First-principles data

[CCSD(T)//ωB97X-D3(BJ)] the gas-phase dissociative electron attachment e⁻ + InH3(C2H4) → InH3⁻ + C2H4 (remark: not checked against measurements): Eth (thermochemical, 0 K) = -0.24 eV
[ωB97M(2) with measured sublimation enthalpies] reaction IrH(PF3)4(g) + 23/2 H2(g) → Ir(s) + 4 PH3(g) + 12 HF(g) (remark: the same calculation in ωB97M-V missed its lab check): ΔrH(298 K) = 8.72 eV
[r²SCAN] La/Ta co-substituted ZrO2 (monoclinic, P21/c) with cation fractions of 6.25% and 6.25%, respectively, epitaxially strained to the (001) plane of the polar phase at -2% biaxial strain, in its own lowest-energy orientation, single Zr28La2Ta2O64 SQS (remark: not checked against measurements): direction-averaged clamped-strain static permittivity = 21.2, strain-clamped static relative permittivity normal to the film, longest cell axis out of plane and unique twofold axis in plane = 17.3, average high-frequency dielectric constant ε∞ = 4.87, smallest principal component of the clamped static dielectric tensor = 17.0, intermediate principal static dielectric constant (strain-clamped) = 22.1, highest principal static relative permittivity at constant strain = 24.5
[r2SCAN with HSE06 band edges] zircon-type ZrSiO4, phosphorus dopant on a zirconium site (PZr) (remark: this method missed its lab check on levels): zero-phonon line energy E_ZPL for capture of an electron by the defect with charge +1 = 3.66 eV, lattice reorganization energy λ (e⁻ capture, initial q = +1) = 2.28 eV, average phonon energy ⟨ħω⟩ for electron trapping at a defect of charge +1 = 76 meV, lower bound on the electron–phonon coupling strength (Huang–Rhys S) for electron capture at defect charge +1 = 30.2, classical activation energy for non-radiative electron capture by a centre of charge +1 = 0.21 eV, luminescence band width at 300 K for capture of an electron by the defect with charge +1 = 1.03 eV
[r2SCAN+rVV10//rev-vdW-DF2] the reaction cyclo[CH(SiI3)CHCHCHCH]* → cyclo[CH(SiI2)CHCHCHCH]* + I* on Si-terminated CoSi2(111) (remark: the same calculation in rev-vdW-DF2 missed its lab check): transition-state energy relative to the adsorbed reactant = 0.88 eV, transition-state level on the energy profile, with the gas-phase reactant as zero = -0.43 eV
[ωB97X-D3(BJ)] transition state of the gas-phase protolysis Ir(EtCp)(cod) + HCl → Ir(cod)Cl + EtCpH, singlet path; EtCpH: 1-ethylcyclopentadiene, cod: 1,5-cyclooctadiene: magnitude of the imaginary vibrational frequency = 310 1/cm, overall charge on the first reactant's atoms by Hirshfeld (stockholder) partitioning = 0.51 e
[LAK with a full core hole on r2SCAN geometries] amorphous InGaZnO4 of low density (4.75 g/cm³), O atom (neighbours Ga at 1.82 Å (which has 4 O), In at 2.10 Å (5 O), In at 2.13 Å (6 O)), defect-free, quenched sample 2, 1 eV broadening, energy scale calibrated to ZnO's measured peak (remark: such values missed their lab check; a learned potential made the glass): rising-edge energy at 0.25 Mb in the O K-edge absorption spectrum = 531.86 eV, spectral centroid Ec of the oxygen K-edge absorption in the range 528 to 548 eV = 538.63 eV, position of the 1st of 3 absorption peaks at the O K edge = 534.9 eV, E_peak (O K-edge XAS, 2nd of 3 peaks) = 537.9 eV, O K-edge photoabsorption peak location (no. 3 of 3) = 541.9 eV
[rev-vdW-DF2] bilayer of H-WSTe (S-W-Te from the bottom) on MoSe2 in AbA AcA stacking, site letters run upward, cations lowercase and anions uppercase, layers constrained to equal in-plane lattice constants (remark: not checked against measurements): electrostatic potential jump from the vacuum below to the vacuum above = 1371.7 mV